Computed values

According to r²SCAN+rVV10, an O atom (bonded to P, and to Si of the surface) of intact adsorbed BuPO3H2 on amorphous SiO2 surface with F at an areal density of 4.1 atoms/nm² (0.69 nm⁻² coverage) (remark: one small patch, and a learned potential made the glass; the surface is metastable, as it has a lower form) has a d(O–P) of 1.52 Å, an adsorbate–surface O–Si bond length of 1.74 Å and a vertical position with respect to the top non-H surface atom prior to adsorption of -1.9 Å.